First-principles data

La₂H₂Cl₃I (P3m1, #156), Fᵢ⁰, 32-site supercell, all Δμ = 0 relative to the elemental phases by optPBE-vdW (remark: doubtful: it includes the strain energy of another functional's geometry) -> E_f -1.6 eV
scheelite-type HfGeO₄, W_Ge, 1 out of 4 by mBEEF -> calculated maximum gap around the Fermi energy 2.621 eV, calculated E_LUMO − E_HOMO 1.141 eV
W₂VGeSi₅ (I4mm, #107), (110)-oriented surface, 6.8-Å-thick slab by GGA-PBEsol -> D(E) averaged from about 0.2 eV below to about 0.2 eV above EF 0.760 states/eV per atom
Ba3Sr3Ca (P63/m), (0001) surface, 13.7 Å film by r²SCAN -> surface energy γ 0.4 J/m²